| compound | symmetry | system | theory | remark | result |
|---|---|---|---|---|---|
| gaseous Si(nPr)Cl | - | name: chloro(propyl)silicon | ωB97X-D3(BJ) | - | center-to-ligand Si-C separation 1.891 Å; R_Si–Cl 2.091 Å; θ_C-Si-Cl 100 ° |
| a-InGaZnO (In:Ga:Zn = 3:1:1) | - | In atom (bonded to 6 O; 3.35 Å from the defect) at an O vacancy holding one H (charge +1; as H on metal; the missing O was bonded to 2 In, 1 Ga and 1 Zn; nearest metals Ga at 1.9 Å, In at 2.4 Å, In at 2.5 Å, Zn at 2.6 Å and In at 3.4 Å) | r²SCAN | not checked against measurements; a learned potential made the glass; without the cell's charged background, about 0.2 eV higher per unit of positive charge; with the core hole its sign may differ | initial-state ΔBE(In 1s) vs. the In mean in the defect-free film 0.00 eV; initial-state In 1s core-level shift (CLS) from the same atom's binding energy in the pristine structure -0.07 eV |
| gaseous HfCl2(OH) | - | name: dichloro(hydroxo)hafnium | binary-encounter-Bethe (BEB) theory on Hartree-Fock orbitals with an ωB97M-V threshold | not checked against measurements; Hartree-Fock's electronic state may differ from DFT's | Maxwellian-averaged ionization rate coefficient at an electron temperature of 2 eV 4.6e-16 m³/s; Maxwellian-averaged ionization rate coefficient at an electron temperature of 3 eV 3e-15 m³/s; Maxwellian-averaged ionization rate coefficient at an electron temperature of 5 eV 1.8e-14 m³/s; Maxwellian-averaged ionization rate coefficient at an electron temperature of 10 eV 8.7e-14 m³/s |
| the gas-phase dissociation SiH2(OMe)2⁺ → SiH2(OMe) + OCH3⁺ (rearranged) | - | - | ωB97M-V//ωB97X-D3(BJ) | not checked against measurements | ΔE_diss(0 K) 2.30 eV |
| bixbyite In2O3 | Ia-3 | Mg on In's site, charge +1, spin 1, on the In site with 6 O at a mean 2.19 Å, about C1 symmetry | r2SCAN on HSE06 geometries | a lower, rearranged state exists | net unpaired spin on all indium atoms combined -0.05 electrons; net unpaired spin on all magnesium atoms combined -0.01 electrons; net unpaired spin on all oxygen atoms combined 2.06 electrons |
| an extra K atom in amorphous MgAl2O4 | - | charge +1, Fermi level at mid-gap, mean over cells' lowest sites | r²SCAN | not checked against measurements; a learned potential made the glass | formation energy with μ_K = E(bulk K) -1.13 eV; solution energy relative to a free K atom -1.97 eV |
| clean RuAl(110) surface | - | Cl atom (in ClSi; bonded to Si) of reacted SiH2Cl2 (split into ClSi (on Ru), 2 × H (on Ru) and Cl (on Al and Ru)), areal coverage of 1.00 per square nanometer | r2SCAN ΔSCF on r2SCAN+rVV10 geometries | its lab check passed, but had no case like this; other products may be lower | Cl 2p3/2 BE (vs. EF, one-point calibration to experiment) 199.16 eV |
| vanadium atom replacing one molybdenum atom in a freestanding 2H-phase MoS2 monolayer biaxially stretched by 4% | - | - | r2SCAN+rVV10 | such values missed their lab check | acceptor level (0/−) above Ev 0.47 eV; acceptor level (0/−) below Ec 0.41 eV; ε(0/-1) vs. vacuum -5.43 eV |
| amorphous In-Ga-Zn oxide (In:Ga:Zn = 5:1:3) | - | O atom (bonded to 2 In, 1 Ga and 1 Zn at 1.93 to 2.18 Å), defect-free, quenched sample 2 | HSE06 on r2SCAN geometries | such values missed their lab check; a learned potential made the glass | ¹⁷O quadrupolar coupling constant C_Q -2.75 MHz |
| gaseous Ti(NEtMe)2 | - | name: bis(ethylmethylamido)titanium | ωB97M-V//ωB97X-D3(BJ) | not checked against measurements | vertical IE 5.72 eV; adiabatic ionization energy (rearranged cation) 5.22 eV |
| H-transfer step from adsorbed CH3CH2CHCH2 to the Ru(0001) surface, CH3CH2CHCH2* → CH3CHCHCH2* + H* | - | - | optB88-vdW//rev-vdW-DF2 | the same calculation in rev-vdW-DF2 missed its lab check | energy barrier for the surface reaction from the adsorbed initial state 0.39 eV; Ea,app (from the gas-phase reactant) -1.07 eV |
| planar-constrained hexagonal h-AlN with 8.33% of the cations replaced by Zn and 4.17% by V | - | zero pressure, one Al42Zn4V2N48 SQS | LDA | not checked against measurements | a lattice parameter 3.283 Å; c lattice parameter 4.156 Å |
| gaseous GeMe2I | - | name: iododimethylgermanium | ωB97M-V without VV10//ωB97X-D3(BJ) | - | dipole moment 2.61 D |
| Bi-doped SiGe (F-43m, 3.7×10²⁰ cm⁻³, 1.56% of Si sites substituted) | - | periodically doped ordered alloy, neutral impurities, r2SCAN cell parameters from before doping, excluding SOC | HSE06 on r2SCAN geometries | not checked against measurements | scattering potential of the dopant for conduction electrons (product of cell volume and r.m.s. matrix element, wave vector change 0.57 Å⁻¹, 0.04 eV from the band edge) 57 eV Å³ |
| the reaction CH* + O* → OH* + C* on Rh(211) | - | - | harmonic transition-state theory on optB88-vdW//rev-vdW-DF2 | the same calculation in rev-vdW-DF2 missed its lab check on barriers | log10 of the forward rate constant in site⁻¹ s⁻¹ at 200 °C and unit coverages 2.7; log10 of the forward rate constant in site⁻¹ s⁻¹ at 300 °C and unit coverages 4.5; log10 of the forward rate constant in site⁻¹ s⁻¹ at 400 °C and unit coverages 5.7; log10 of the reverse reaction rate per site in s⁻¹ at unit coverages and 300 °C 2.5 |
| thermal ALD of NiSi2 on Si-terminated NiSi2(111) from Ni(CO)4, then SiH2Cl2 | - | doses: 10 Pa for 2 s then 100 Pa for 10 s, with 5 s purges | a mean-field microkinetic model on r2SCAN+rVV10//rev-vdW-DF2 (worse than guessing on published processes) | this model missed its lab check; growth from the precursor alone may be false; the model has no sink for the precursor's carbon, so any that stays limits growth; saturation is unsure, as dense layers rebuild the surface; no growth of NiSi2, with solid SiO2 favoured; that may be false, as this functional puts deposition too far uphill; not yet steady | net Ni gain per ALD cycle at a substrate temperature of 200 °C 0.0081 atoms/nm²; net Si gain per ALD cycle at a substrate temperature of 200 °C 0.00 atoms/nm² |